First-principles data

According to PBEsol ΔSCF on r2SCAN+rVV10 geometries, a C atom (in C4H9S; bonded to 2 H and 2 C; one of 2 alike) of reacted BuSH (split into C4H9S (on Mo) and H (on Mo)) on Mo(110), with half a layer of O in threefold hollows (2×1) (coverage 0.89 per nm²) (remark: its lab check passed, but had no case like this; other products may be lower; the hole is probably overscreened in this small cell) has an E_B(C 1s) (E_F = 0, calibrated to one experimental line) of 284.71 eV.